fluorinated α-Al<sub>2</sub>O<sub>3</sub>(0001) with 10.2 F/nm², reaction Al* + 3 F* + NH3(g) → Al vacancy + AlF2(NH2)(g) + HF(g) at a top Al atom (originally bonded to 3 F and 3 O), in a rebuilt form of the surface, 1.37 nm² cell by ωB97M-V//r²SCAN+rVV10 (remark: r2SCAN+rVV10 missed its lab check on which materials etch; the surface has many rebuilt forms, and lower ones may exist) → overall reaction energy, normalised to the number of atoms removed 5.48 eV
CoCl2(10-14), reaction Co* + 2 Cl* + 2 H2O(g) → Co vacancy + Co(OH)2(g) + 2 HCl(g) at a top Co atom (originally bonded to 5 Cl), 1.49 nm² cell by rev-vdW-DF2//r²SCAN+rVV10 (remark: r2SCAN+rVV10 missed its lab check on which materials etch) → overall reaction energy, normalised to the number of atoms removed 3.63 eV
HfF<sub>4</sub>(-111) surface, reaction Hf* + 4 F* + 4 Hacac(g) → Hf vacancy + Hf(acac)4(g) + 4 HF(g) at a top Hf atom (originally bonded to 6 F), 1.78 nm² cell by rev-vdW-DF2//r²SCAN+rVV10 (remark: r2SCAN+rVV10 missed its lab check on which materials etch) → overall reaction energy, normalised to the number of atoms removed 2.70 eV
α-PdCl2(110), reaction Pd* + 2 Cl* + HBr(g) → Pd vacancy + PdClBr(g) + HCl(g) at a top Pd atom (originally bonded to 4 Cl), 1.55 nm² cell by rev-vdW-DF2//r²SCAN+rVV10 (remark: r2SCAN+rVV10 missed its lab check on which materials etch; another spin state is close in energy) → overall reaction energy, normalised to the number of atoms removed 4.33 eV